Simulation summary

With r2SCAN on HSE06 geometries, we obtain for the Au-Cr pair (Au(Si)–Cr(i)) in silicon (Si) (q = 0, S = 3/2, approximately C_3v symmetry) (remark: may be spin-contaminated; sensitive to the k-mesh) a net spin on all the Au atoms of -0.18 electrons, a net spin on all the Cr atoms of 3.41 electrons and a net spin on all the Si atoms of -0.22 electrons.